First-principles data

Calculations on the reaction Si-O + H2 → Si-H + H-O of one molecule with one Si-O bond in amorphous phase of Al₂SiO₅ (at one 1.57 Å bond picked for a low transition state, with the attacked Si bonded to 4 O, and the leaving O to 1 Si and 1 Al at an angle of 121° to the bond, in the product) with r2SCAN+rVV10 (remark: a learned potential made the glass; the attacked bond doesn't fully break) yield a Bader charge of the attacked Si of 3.17 e, a Bader charge of the leaving O of -1.48 e, a Bader charge of the molecule's attacking H of -0.72 e and a Bader charge of the transferred H of 0.65 e.

Calculations on the reaction Si-CH3 + CH3OH → Si-OCH3 + CH4 of one molecule with one Si-CH3 bond in Si₃₀C₁₀O₅₅H₃₀ supercell representing OSG (SiCOH) with 1 terminal methyl per 3 Si (at one 1.84 Å bond picked for a low transition state, with the attacked Si bonded to 3 O and 1 C, and the leaving C to 3 H and 1 Si at angles of 110°, 111° and 112° to the bond, at the transition state) with r2SCAN+rVV10 (remark: the glass is a bond-switching model) yield a Bader charge of the attacked Si of 3.19 e, a Bader charge of the leaving C of -0.55 e, a Bader charge of the molecule's O of -1.32 e and a Bader charge of the transferred H of 0.57 e.

With r2SCAN+rVV10, we obtain for the reaction Si-N + HCl → Si-Cl + H-N of one molecule with one Si-N bond in amorphous phase of Hf₂Si₂O₅N₂ (at one 1.75 Å bond picked for a low transition state, with the attacked Si bonded to 2 O and 2 N, and the leaving N to 3 Si at angles of 110° and 120° to the bond, at the transition state) (remark: a learned potential made the glass; other bonds change too; the attacked bond doesn't fully break; a higher saddle may lie on the way) a Bader charge of the attacked Si of 3.15 e, a Bader charge of the leaving N of -2.17 e, a Bader charge of the molecule's Cl of -0.54 e and a Bader charge of the transferred H of 0.43 e.

With r2SCAN+rVV10, we obtain for the reaction Si-C + H2S → Si-SH + H-C of one molecule with one Si-C bond in amorphous Si₄₀O₄₀N₁₈C₁₀H₁₄ cell representing SiOCN with 11 at.% H (at one 1.88 Å bond picked as typical, with the attacked Si bonded to 2 O, 1 N and 1 C, and the leaving C to 4 Si at angles of 105°, 111° and 122° to the bond, at the transition state) (remark: the glass is a bond-switching model) a Bader charge of the attacked Si of 2.99 e, a Bader charge of the leaving C of -2.37 e, a Bader charge of the molecule's S of -0.47 e and a Bader charge of the transferred H of 0.18 e.

Calculations on the reaction Si-O + NH3 → Si-NH2 + H-O of one molecule with one Si-O bond in densified amorphous SiO2 (at one 1.61 Å bond picked as typical, with the attacked Si bonded to 4 O, and the leaving O to 2 Si at an angle of 148° to the bond, at the transition state) with r2SCAN+rVV10 (remark: the glass is a bond-switching model; a higher saddle may lie on the way) yield a Bader charge of the attacked Si of 3.21 e, a Bader charge of the leaving O of -1.50 e, a Bader charge of the molecule's N of -1.56 e and a Bader charge of the transferred H of 0.63 e.

Calculations on the reaction Si-O + H2 → Si-H + H-O of one molecule with one Si-O bond in a-SiO_x with x = 1.5 (simulation cell: Si₄₄O₆₆) (at one 1.63 Å bond picked as typical, with the attacked Si bonded to 3 O and 1 Si, and the leaving O to 2 Si at an angle of 146° to the bond, before the molecule comes) with r2SCAN+rVV10 (remark: the glass is a bond-switching model) yield a Bader charge of the attacked Si of 2.58 e and a Bader charge of the leaving O of -1.65 e.

With r2SCAN+rVV10, we obtain for the reaction Si-O + NH3 → Si-NH2 + H-O of one molecule with one Si-O bond in amorphous phase of ZrSiO₄ (at one 1.68 Å bond picked as typical, with the attacked Si bonded to 4 O, and the leaving O to 2 Si and 1 Zr at angles of 87° and 123° to the bond, before the molecule comes) (remark: a learned potential made the glass) a Bader charge of the attacked Si of 3.24 e and a Bader charge of the leaving O of -1.64 e.